DFT results

Ca<sub>2</sub>CdGeO<sub>5</sub> (Pmm2), shear strain of +1.5% between the [100] and [001] directions
functional: PBE
average nearest-neighbor distance ⟨d<sub>NN</sub>⟩: 1.992 angstrom
min. Cd–1NN distance: 2.103 angstrom
first-shell Cd bond distance (max.): 2.163 angstrom

Hf<sub>4</sub>Zr<sub>4</sub>C<sub>3</sub>N<sub>5</sub> (Cm), shear strain of +3.6% between the [100] and [010] directions
functional: PBEsol
average nearest-neighbor distance ⟨d<sub>NN</sub>⟩: 2.239 angstrom
min. C–1NN distance: 2.232 angstrom
first-shell C bond distance (max.): 2.350 angstrom

Pt<sub>2</sub>Ni<sub>2</sub>SiGe<sub>3</sub> (Pm), +1% [001] uniaxial strain, lateral dimensions fixed
functional: PBEsol
average nearest-neighbor distance ⟨d<sub>NN</sub>⟩: 2.380 angstrom
min. Pt–1NN distance: 2.411 angstrom
first-shell Pt bond distance (max.): 2.932 angstrom

PbSiGe<sub>2</sub> (P-4m2), -3% [110] uniaxial strain, lateral dimensions fixed
functional: PBEsol
average nearest-neighbor distance ⟨d<sub>NN</sub>⟩: 2.495 angstrom
min. Ge–1NN distance: 2.419 angstrom
first-shell Ge bond distance (max.): 2.666 angstrom

CdI2-type HfSe<sub>2</sub>, -3% (0001) biaxial strain, out-of-plane dimension fixed
functional: PBE+D3(BJ)
average nearest-neighbor distance ⟨d<sub>NN</sub>⟩: 2.646 angstrom
min. Se–1NN distance: 2.646 angstrom
first-shell Se bond distance (max.): 2.646 angstrom

Ba<sub>2</sub>MnMoO<sub>6</sub> (Fm-3m), +4.5% (001) biaxial strain, out-of-plane dimension fixed
functional: PBEsol
average nearest-neighbor distance ⟨d<sub>NN</sub>⟩: 2.151 angstrom
min. Mn–1NN distance: 2.064 angstrom
first-shell Mn bond distance (max.): 2.244 angstrom

HfNb<sub>2</sub>CN<sub>2</sub> (P3m1), +2% (11-20) biaxial strain, out-of-plane dimension fixed
functional: r2SCAN
average nearest-neighbor distance ⟨d<sub>NN</sub>⟩: 2.245 angstrom
min. N–1NN distance: 2.217 angstrom
first-shell N bond distance (max.): 2.311 angstrom

HgSe (P6<sub>3</sub>mc), same cell size and shape as HgS
functional: PBEsol
average nearest-neighbor distance ⟨d<sub>NN</sub>⟩: 2.549 angstrom
average Se-site bond length (4 nearest neighbors): 2.550 angstrom

LiCaAlAs2 (Pmmm), on the lattice of LiCaAlP2
functional: PBE
average nearest-neighbor distance ⟨d<sub>NN</sub>⟩: 2.563 angstrom
average As-site bond length (4 nearest neighbors): 2.467 angstrom

Hf<sub>3</sub>ZrO<sub>8</sub> (Amm2), shear strain of +1.8% between the [010] and [100] directions
functional: PBE
average nearest-neighbor distance ⟨d<sub>NN</sub>⟩: 2.074 angstrom
min. O–1NN distance: 2.071 angstrom
first-shell O bond distance (max.): 2.082 angstrom

geikielite (MgTiO3) (R-3), -3% uniaxial strain along [11-20], other dimensions held
functional: PBEsol
average nearest-neighbor distance ⟨d<sub>NN</sub>⟩: 1.881 angstrom
min. Mg–1NN distance: 2.005 angstrom
first-shell Mg bond distance (max.): 2.141 angstrom

InNbO<sub>4</sub> (Pnna), same cell size and shape as BiNbO<sub>4</sub>
functional: PBE
average nearest-neighbor distance ⟨d<sub>NN</sub>⟩: 1.931 angstrom
average In-site bond length (4 nearest neighbors): 2.118 angstrom

TaV<sub>3</sub>N<sub>4</sub> (Pmm2), same cell size and shape as TaNb<sub>3</sub>N<sub>4</sub>
functional: PBEsol
average nearest-neighbor distance ⟨d<sub>NN</sub>⟩: 2.199 angstrom
average V-site bond length (6 nearest neighbors): 2.208 angstrom

ScGeSbTe<sub>4</sub> (Cmme), +1.6% (001) biaxial strain, out-of-plane dimension fixed
functional: PBE
average nearest-neighbor distance ⟨d<sub>NN</sub>⟩: 3.003 angstrom
min. Sc–1NN distance: 2.997 angstrom
first-shell Sc bond distance (max.): 3.005 angstrom

In<sub>2</sub>GaAlO<sub>6</sub> (R3), +2% [0001] uniaxial strain, lateral dimensions fixed
functional: PBEsol
average nearest-neighbor distance ⟨d<sub>NN</sub>⟩: 1.964 angstrom
min. Al–1NN distance: 1.900 angstrom
first-shell Al bond distance (max.): 2.016 angstrom

trigonal K<sub>2</sub>GeF<sub>6</sub>, +1.5% [0001] uniaxial strain, lateral dimensions fixed
functional: PBEsol
average nearest-neighbor distance ⟨d<sub>NN</sub>⟩: 2.048 angstrom
min. Ge–1NN distance: 1.821 angstrom
first-shell Ge bond distance (max.): 1.821 angstrom